Q: What does DFT (r2SCAN) give for Mg3Ag4In (R-3m) (+1% biaxial strain in the (0001) plane)?
A: The strain normal to the (0001) plane is -0.444 %.

Task: estimate the DFT (PBEsol) result for Sn5SSe4 (R-3m) (-1% biaxial strain in the (0001) plane).
Answer: strain normal to the (0001) plane 1.117 %